At the r²SCAN level, Ge₂HfO₈Si [Cmmm] shows a volume of 10 Å³ per atom.